First-principles data

HSE06 run on monoclinic Zn₂BeMgTe₄ (Pm, monoclinic) finished: enthalpy of mixing ΔH_mix from the Pmn21 end members BeZnTe₂ and MgZnTe₂ = 16.92 meV atom⁻¹